Simulation summary

Task: estimate the r2SCAN+rVV10 result for a Ti$_{2}$AlC(0001)/RbAlF$_{4}$(100) junction (remark: this method failed a lab check: work of separation).
Answer: work of separation (WoS) 1.19 J/m^2

Q: What does r2SCAN+rVV10 give for a BaPd(010)/tetragonal BaTiO$_{3}$(100) junction (remark: this method failed a lab check: work of separation)?
A: The work of separation (WoS) is 1.39 J/m^2.

Task: estimate the r2SCAN+rVV10 result for a NiSi$_{2}$(111)/WC(11-20) junction.
Answer: work of separation (WoS) 3.29 J/m^2, shortest nearest-neighbor distance across the interface 1.83 Å and contact potential difference Φ(NiSi$_{2}$) − Φ(WC) -0.22 eV

Task: estimate the r2SCAN+rVV10 result for a Ta$_{5}$N$_{6}$(0001)/ZrRu(111) junction.
Answer: work of separation (WoS) 3.35 J/m^2, shortest nearest-neighbor distance across the interface 2.21 Å and contact potential difference Φ(Ta$_{5}$N$_{6}$) − Φ(ZrRu) 0.85 eV

Task: estimate the r2SCAN+rVV10 result for Pna21 ZnSiN2(010) on Pnna GeAsSe(001).
Answer: work of separation (WoS) 0.65 J/m^2, shortest nearest-neighbor distance across the interface 2.56 Å and interfacial dipole shift 1.01 eV

Q: What does r2SCAN+rVV10 give for I4/mmm Sr4As2O(001) on P-4m2 Si3Ge(110) [diamond structure (100)]?
A: The work of separation (WoS) is 1.18 J/m^2, the shortest nearest-neighbor distance across the interface is 2.38 Å and the interfacial dipole shift is -1.45 eV.

Q: What does r2SCAN+rVV10 give for a MgF$_{2}$(110)/InSb(110) junction?
A: The work of separation (WoS) is 0.56 J/m^2, the shortest nearest-neighbor distance across the interface is 2.39 Å and the interfacial dipole shift is 0.33 eV.

Task: estimate the r2SCAN+rVV10 result for a SiB$_{3}$(010)/KSnAs(10-10) junction.
Answer: work of separation (WoS) 1.18 J/m^2, shortest nearest-neighbor distance across the interface 2.54 Å and interfacial dipole shift 1.32 eV